Calculated properties

copper(II) oxide (space group P4₂/mmc), point defect Cl_O, substitution level 1/16 by LDA => lattice constant a 2.890 Å, lattice constant c 5.129 Å, mean distance from the doped site to its 4 nearest neighbours 2.183 Å, change in volume per atom 3.663 %
PbGeCSi (space group P3m1), (11-20) surface, 3.8 Å film by PBEsol => surface energy 0.8 J/m2